Calculated properties

- HfTiSnO6 (Pna21): DFT (r2SCAN) theoretical density 7.16 g cm⁻³, formation energy ΔE_cp relative to the most competing phases 25 meV/atom
- Mo2Al2BiSmO12 (P21): r2SCAN+U theoretical density 6.44 g cm⁻³, formation energy ΔE_cp relative to the most competing phases 42 meV/atom